Simulation summary

| compound | space group | system | functional | remark | result |
|---|---|---|---|---|---|
| D019 Mg3Y | - | neutral Mg vacancy defect, in the magnesium-rich limit, using a cell of 24 atoms | DFT (PBEsol) | - | formation energy 1.45 eV |
| Co1 Cu1 | R-3m | (10-11) facet, 8.5 Å slab | HSE06 hybrid DFT | doubtful: the cells may be in different spin or electronic states, so their differences needn't come from the stated change | electronic DOS in a window of about ±0.2 eV centered on the Fermi energy 0.299 states/eV per atom; spin polarization ratio near the Fermi energy -24.31 % |
| N1 O1 Zr4 | I41md | - | DFT (PBEsol) | - | a-axis length 7.583 angstrom; lattice parameter c 6.525 angstrom; mass per unit volume 6.991 g/cm3; mean nearest-neighbour distance 2.222 angstrom; minimum interatomic distance 2.220 angstrom |
| Sb3 Se2 Te2 | C2/m | (110) facet, 12.2 Å slab | r2SCAN+D3(BJ)-ATM | - | theoretical VBM–CBM gap 0.00 eV |
| Sn1 Y4 Zn3 | R-3m | Er-for-Y substitution (next to 1 Sn, 6 Y and 7 Zn), 1/16 substitution | PET-OMat-S (machine-learned potential) | - | energy of substitution 0.05 eV |
| Gd1 O1 P1 Zn1 | R-3m | (11-20) facet, 9.7 Å slab | HSE06 hybrid DFT | - | theoretical VBM–CBM gap 1.88 eV |
| ZrCoSi | Pnma | Ge substituting for Si, 12.5% Ge | HSEsol | - | electronic DOS in a window of about ±0.4 eV centered on the Fermi energy 0.449 states/eV per atom |
| Ag2 Au1 Mg3 | P4/mmm | - | PET-OMAD-S (machine-learned potential) | without LO-TO splitting | ω_max(Γ) 263 cm⁻¹ |